Calculated properties

Task: estimate the PW91 result for wurtzite CdTe (P63mc) (remark: doubtful: it includes the strain energy of another functional's geometry).
Answer: E_form -0.45 eV per atom
Experimentally, CdTe (ZnS type, F-43m) has a formation enthalpy of -24.33 kcal/mol (298 K).

Q: What does PBEsol give for InN (F-43m)?
A: The E_form is 0.00 eV per atom.
When InN (P63mc) is measured, the formation enthalpy is -4.2 kcal/mol (298 K).

Q: What does r2SCAN give for Ta3CN2 (Amm2) (remark: doubtful: it includes the strain energy of another functional's geometry)?
A: The E_form is -1.04 eV per atom.

Q: What does r2SCAN+D3(BJ) give for ordered WSe1.5S0.5 (Cm, #8) (remark: doubtful: it includes the strain energy of another functional's geometry)?
A: The E_form is -0.71 eV per atom.

Task: estimate the PBEsol result for Ba1 O6 Sr1 Ti1 Zr1 (F-43m, #216).
Answer: E_form -3.33 eV per atom

Task: estimate the PBEsol result for the lithium silicide Li3Si2 (P4/mbm, #127) (remark: doubtful).
Answer: E_form -0.19 eV per atom

Task: estimate the rVV10 result for Cr2 Se2 Te4 V1 (C2/m, #12).
Answer: E_form -0.28 eV per atom

Q: What does PET-OMat-S (machine-learned potential) give for B1 Ga1 In1 P3 (P3m1, #156)?
A: The E_form is -0.03 eV per atom.

Q: What does PBE+D3(BJ) give for Pt6 S5 Se1 Te6 (P31m, #157)?
A: The E_form is -0.37 eV per atom.

Task: estimate the PBE result for Al6 Ga2 N1 P7 (Cm, #8).
Answer: E_form -0.57 eV per atom

Task: estimate the PW91 result for C2 N3 Rb1 (Pbcm, #57) (remark: doubtful: it includes the strain energy of another functional's geometry).
Answer: E_form -0.14 eV per atom

Q: What does rev-vdW-DF2 give for C1 Hf3 N3 Ti1 (R3m, #160) (remark: doubtful: it includes the strain energy of another functional's geometry)?
A: The E_form is -1.72 eV per atom.